First-principles data

crystal  space group  method  intraband plasma energy ħω_p [eV]
Nb₅ZrC₅  #12  r2SCAN, from the optical spectrum  3.54
Sc₄SbTe₃  #139  r2SCAN, from the optical spectrum  4.17